GGA-PBE gives a (11$\bar{2}$0) slab of rhombohedral CdPbTe$_2$ [No. 166] (4.4 Å film) a CBM depth below vacuum of 3.66 eV.
WC predicts that a (010) thin film of InN$_3$ScY (about 7 Å thick (on the ordered crystal's own axes), with Ga for the outermost Y) has a CBM depth below vacuum of 4.27 eV.